| Formula | Symmetry | Functional | g(E_F) [per eV per atom] |
|---|---|---|---|
| La3Au4Ge2 | C2/m | DFT-r2SCAN | 0.24 |
| CuGaIrMg3Y3 | P-6 | DFT-r2SCAN | 0.75 |